When the gas-phase reaction HfCp2Cl2 + HF → HfCpFCl2 + CpH is calculated with PBE0-D3(BJ) (remark: not checked against measurements), the reaction enthalpy at 298 K is -28.5 kJ/mol and the reaction entropy at 298 K and 1 bar is 53 J/(mol K). We ran RPBE//rev-vdW-DF2 on an adlayer of atomic Cl on Si-terminated C49-TiSi2(021) (axes a < c < b) (1.36 nm² cell) (remark: not checked against measurements) and found that its mean formation energy per adsorbate (0.7 per nm², against Cl2(g)) is -1.94 eV, its mean formation energy per adsorbate (3.7 per nm², against Cl2(g)) is -1.88 eV, its mean formation energy per adsorbate (5.2 per nm², against Cl2(g)) is -1.86 eV and its mean formation energy per adsorbate (7.4 per nm², against Cl2(g)) is -1.77 eV. When one CH4 molecule in Si₂₇C₁₈O₄₅H₅₄ model of porous organosilicate glass (SiCOH) with two methyls for every three silicon atoms (at one cell's bottleneck, centred 2.66 Å from the nearest atom of the undisturbed glass, closest contact H to H 2.25 Å) is calculated with r2SCAN+rVV10 (remark: the glass is a bond-switching model; one of the path's saddles is unconfirmed, so the barrier may be too low), the length of the hop over the barrier is 2.5 Å, the largest net move of an atom of the glass in the hop over the barrier is 0.1 Å, the barrier of that single hop from its shallower side (at coarser settings) is 0.03 eV and the barrier of that single hop from its deeper side (at coarser settings) is 0.05 eV. We ran HSE06 hybrid DFT on Nb replacing Zn in wurtzite ZnO and found that its emission width at 300 K (hole capture at charge +2) is 0.71 eV. We ran detailed balance with unit sticking on optB88-vdW//rev-vdW-DF2 on adsorbed C₆H₆ on Si-terminated tetragonal MoSi₂(112) (remark: the same calculation in rev-vdW-DF2 missed its lab check on binding energies) and found that its log10 of the desorption rate constant in s⁻¹ (200 °C) is 8.3, its log10 of the desorption rate constant in s⁻¹ (300 °C) is 9.9 and its log10 of the desorption rate constant in s⁻¹ (400 °C) is 10.9. When a free-standing (010) film of 6 cation layers cut from antipolar orthorhombic (Pbca) HfO2 (indexed on a 10.0 × 5.2 × 5.0 Å cell, with 2 H2O taken up on each face per 50 Å² cell) is calculated with one-shot HSE06 on r2SCAN+rVV10 orbitals and geometries (remark: not checked against measurements; sensitive to the arrangement of H), the change in ionisation energy from the bare film (from the bulk band edge, mean of both faces) is -2.08 eV. We ran HSE06 ΔSCF on a Si atom (bonded to 1 O at 1.66 Å and 4 C at 1.87 to 2.01 Å; bonded to the added C; 0.3 Å into the 4H-SiC from the interface at the C face (000-1) of 4H-SiC) at interstitial C (charge -1; spin moment 1 μB; 2.2 Å into the 4H-SiC from the interface at the C face (000-1) of 4H-SiC) in a stack of SiO2 on the polar faces of 4H-SiC (remark: atoms' shifts narrowly missed their lab check; one small model of the interface; the mean of any spin-split line; the frozen core made Si's shifts 12% too large in test molecules) and found that its core-level Si 2p binding-energy shift (relative to the same atom without the defect) is -0.16 eV. We ran r2SCAN on HSE06 geometries on Mn replacing Si in β-Si₃N₄ [P6₃/m, hexagonal] (charge -1, spin 2, about Cs symmetry, nucleus: Si with 4 N at 1.69 to 1.75 Å, 3.1 Å from the atom with the most spin, mean of 2 alike) and found that its net spin on the atom (in its Voronoi cell) is 0.013 electrons. We ran DFT (PBEsol) on diffusion of the interstitial H along the (114)[1-10] symmetric tilt grain boundary in C11b WSi2 (remark: not checked against measurements) and found that its migration barrier (along [1-10]) is 0.77 eV, its migration barrier (along [22-1]) is 1.13 eV, its migration barrier in the easiest direction minus the bulk's is 0.39 eV and its migration barrier in the easiest direction minus the bulk's, plus the segregation energy is -0.65 eV. When the aqueous conversion of [Ta(C4H3O6)(OH)3]⁻ (distorted octahedral, singlet, ligand bound by 1 alcohol O and 2 carboxyl O, protonated at alcohol O) to [Ta(C4H3O6)(OH)3(H2O)]⁻ (octahedral, singlet, ligand bound by 1 alcohol O and 1 carboxyl O, protonated at alcohol O) (balanced by liquid water; ligand, in any protonation state: L-tartrate) is calculated with r2SCAN-D4/SMD//B3LYP-D4 with no outer waters (remark: not checked against measurements), the standard Gibbs energy change at 25 °C is 15.6 kJ/mol. We ran harmonic transition-state theory on RPBE//rev-vdW-DF2 on the reaction Ru(C2H5)Cp(CO)2* → RuCp(CO)2* + C2H5* on Ru(10-15) and found that its log10 of the forward rate constant in s⁻¹ (200 °C) is 4.1, its log10 of the forward rate constant in s⁻¹ (300 °C) is 5.8, its log10 of the forward rate constant in s⁻¹ (400 °C) is 6.9, its log10 of the backward rate constant in s⁻¹ (300 °C, per site at unit coverages) is -14.2 and its log10 of the reaction probability per collision from the gas (300 °C) is -7.3. We ran transition-state theory on HSE06-D3(BJ)//r2SCAN+rVV10 on bis(ethylbenzene)molybdenum adsorbed on a full inhibitor layer of aniline (bound by aniline + OH* → C6H6N* + H2O; 4.5 per nm²), less one molecule per cell, on amorphous Al₂O₃ with 7.2 OH/nm² (1.11 nm² cell, gas at 10 Pa) (remark: not checked against measurements; one patch of a glass that a learned potential made; the slab has a lower form; with estimated vibrations) and found that its log10 of the equilibrium fractional coverage by the intact molecule, ignoring reactions (250 °C) is -6.0.